DFT results

When PdZnO2 (R-3m) (+5.4% shear strain between [1-100] and [0001]) is calculated with r2SCAN, the DOS within ~0.2 eV of EF is 0.667 states/eV per atom, the mean Fermi velocity ⟨vF⟩ is 3.761 10⁵ m/s, the strain-induced change in total energy is 4.698 meV atom⁻¹ and the shearing stress is 2.376 GPa.

When V2CuSi (Ama2) (on the lattice of V2CuGa) is calculated with r2SCAN (remark: doubtful), the DOS within ~0.2 eV of EF is 0.786 states/eV per atom.

We ran PBEsol on orthorhombic Co4PtCu intermetallic (Pmm2) and found that its DOS within ~0.2 eV of EF is 0.964 states/eV per atom, its spin polarization near EF is -62.97 % and its maximum local spin moment is 1.754 μB.

We ran PBEsol on tetragonal HfMn2Cu intermetallic (P4/mmm) and found that its DOS within ~0.2 eV of EF is 1.060 states/eV per atom, its mean Fermi velocity ⟨vF⟩ is 2.422 10⁵ m/s, its spin polarization near EF is -52.29 %, its C11 is 142.1 GPa, its C12 is 145.0 GPa and its C13 is 80.58 GPa.

When trigonal Ca2In6Cd intermetallic (P-3m1) is calculated with r2SCAN, the DOS within ~0.2 eV of EF is 0.366 states/eV per atom.

We ran PBEsol on rhombohedral indium nickel arsenide (In2Ni3As) (R-3m) and found that its DOS within ~0.2 eV of EF is 0.477 states/eV per atom.

When Fe2PdPt6 (C2/m) is calculated with HISS, the DOS within ~0.2 eV of EF is 0.395 states/eV per atom, the spin polarization near EF is -42.12 % and the maximum local spin moment is 3.794 μB.

When monoclinic MnPdNi intermetallic (C2/m) (at 5 GPa) is calculated with PBEsol, the DOS within ~0.2 eV of EF is 0.997 states/eV per atom, the spin polarization near EF is 9.28 % and the maximum local spin moment is 3.409 μB.

When FeTe (Fm-3m) is calculated with PBEsol+SOC (remark: not the ground state), the DOS within ~0.2 eV of EF is 2.231 states/eV per atom, the maximum local spin moment is 2.530 μB and the largest magnitude of the atomic orbital moment μL is 0.175 μB. Measurements on FeTe (P4/nmm) find an ordered moment of 2 μB (for Fe, approximate, slightly off-stoichiometric).

We ran PBEsol on Co2ScO6 (P-31m) and found that its DOS within ~0.2 eV of EF is 0.561 states/eV per atom, its spin polarization near EF is -87.34 % and its maximum local spin moment is 0.857 μB.

We ran HISS on AuAl (P21/m) (+1.5% uniaxial strain along [001], other dimensions held) and found that its DOS within ~0.2 eV of EF is 0.193 states/eV per atom.

We ran revTPSS on orthorhombic cesium magnesium lead arsenide (CsMg2Pb2As3) (Pmmm) (cell parameters taken from CsMg2Cd2As3) and found that its DOS within ~0.2 eV of EF is 0.165 states/eV per atom.

We ran r2SCAN-L on Pt2MoS6 (C2/m) and found that its DOS within ~0.2 eV of EF is 0.196 states/eV per atom, its spin polarization near EF is 91.71 % and its maximum local spin moment is 1.665 μB.

When rhombohedral Ag2CuAl4 intermetallic (R-3m) (cell parameters taken from Ni2CuAl4) is calculated with HLE17, the DOS within ~0.2 eV of EF is 0.168 states/eV per atom.

We ran PBEsol on hexagonal hafnium cobalt boride (HfCo3B2) (P6/mmm) (cell parameters taken from VCo3B2) and found that its DOS within ~0.2 eV of EF is 0.470 states/eV per atom and its maximum local spin moment is 0.000 μB.

When hexagonal zirconium sulfide (ZrS) (P-62m) is calculated with SCAN, the DOS within ~0.2 eV of EF is 0.285 states/eV per atom.